formula; space group; case; functional; remark; result
α-quartz silica; -; (H(i)–H(i)) defect complex, charge -1, spin 1/2, about C2 symmetry, nucleus: O with 2 Si at 1.61 Å, 3.07 Å from the atom with the most spin, mean of 2 alike; DD-PBE0 on HSE06 geometries; this charge is never the stable one; "¹⁷O A_iso -1.21 MHz; b(¹⁷O) in A∥ = a + 2b -0.60 MHz; ¹⁷O quadrupole coupling constant -5.53 MHz; Voronoi atomic spin population ρ 0.003 electrons"
monoclinic hafnium oxide; P21/c; Ti(Hf), charge -2, spin 1, about C1 symmetry, nucleus: O with 2 Hf at 1.97 to 2.04 Å and 1 Ti at 2.14 Å, 2.14 Å from the atom with the most spin; PBEsol on HSE06 geometries; -; "¹⁷O A_iso 3.49 MHz; b(¹⁷O) in A∥ = a + 2b -0.56 MHz; ¹⁷O quadrupole coupling constant 0.54 MHz; Voronoi atomic spin population ρ 0.043 electrons"
alpha-alumina; -; (H(i)–Vac(Al)) defect complex, charge 0, spin 1, about C1 symmetry, nucleus: O with 3 Al at 1.87 to 1.96 Å, 2.98 Å from the atom with the most spin; DD-PBE0 on HSE06 geometries; the ground state is unsure; "¹⁷O A_iso -26.9 MHz; b(¹⁷O) in A∥ = a + 2b -62.5 MHz; ¹⁷O quadrupole coupling constant -13.8 MHz; Voronoi atomic spin population ρ 0.809 electrons"
HfZrO4; Pc; Ga on Hf's site, polar orthorhombic phase, Hf and Zr in alternate (001) planes, charge +1, spin 1, about C1 symmetry, nucleus: O with 1 Hf at 2.02 Å, 1 Zr at 2.12 Å and 1 O at 2.26 Å, 2.86 Å from the atom with the most spin; PBEsol on HSE06 geometries; a lower, rearranged state exists; "¹⁷O A_iso -11.3 MHz; b(¹⁷O) in A∥ = a + 2b -38.3 MHz; ¹⁷O quadrupole coupling constant -7.86 MHz; Voronoi atomic spin population ρ 0.502 electrons"
monoclinic ZrO2; P21/c; Fe on Zr's site, charge +2, spin 3, about C1 symmetry, nucleus: O with 1 Fe at 1.94 Å and 3 Zr at 2.26 to 2.73 Å, 1.94 Å from the atom with the most spin; r2SCAN on HSE06 geometries; in a test radical the isotropic part was over 25% off the all-electron value; "¹⁷O A_iso -8.15 MHz; b(¹⁷O) in A∥ = a + 2b -3.48 MHz"
IGZO (InGaZnO4); P2/m; (Vac(Ga)–Sn(In)) defect complex, Ga and Zn ordered in rows, charge -1, spin 1/2, on the In site with 6 O at a mean 2.19 Å, about C1 symmetry, nucleus: O with 2 Ga at 1.90 to 1.91 Å and 1 Zn at 1.99 Å, 2.59 Å from the atom with the most spin; HSE; -; "¹⁷O A_iso -7.02 MHz; b(¹⁷O) in A∥ = a + 2b -6.69 MHz; ¹⁷O quadrupole coupling constant 4.89 MHz; asymmetry parameter η 0.63; Voronoi atomic spin population ρ 0.034 electrons; s-projected spin magnetization within the atom's PAW sphere 0.001 electrons"
anatase (titanium dioxide); -; Al(Ti), charge +1, spin 1, about Cs symmetry, nucleus: O with 1 Al at 1.87 Å and 2 Ti at 1.88 to 2.04 Å, 2.65 Å from the atom with the most spin, mean of 2 alike; HSE; a lower, rearranged state exists; "¹⁷O A_iso -5.46 MHz; b(¹⁷O) in A∥ = a + 2b -3.27 MHz; ¹⁷O quadrupole coupling constant -1.58 MHz; asymmetry parameter η 0.48; Voronoi atomic spin population ρ 0.044 electrons; s-projected spin magnetization within the atom's PAW sphere 0.002 electrons"
wurtzite zinc oxide; -; (Vac(O)–Cu(Zn)) defect complex, charge +2, spin 1/2, about Cs symmetry, nucleus: O with 1 Cu at 1.89 Å and 3 Zn at 1.99 to 2.02 Å, 1.89 Å from the atom with the most spin; HSE; -; "¹⁷O A_iso -43.6 MHz; b(¹⁷O) in A∥ = a + 2b -19.1 MHz; ¹⁷O quadrupole coupling constant -2.63 MHz; asymmetry parameter η 0.23; Voronoi atomic spin population ρ 0.109 electrons; s-projected spin magnetization within the atom's PAW sphere 0.006 electrons"